orthorhombic Al3Ga2P3As2 (Imm2, no. 44)
functional: PW91
hole conductivity effective mass (directional harmonic mean): 0.241 m0

ZrTiC2 (P4/mmm), (110) surface, 6.8 Å film
functional: DFT (PBE)
work function Φ: 3.97 eV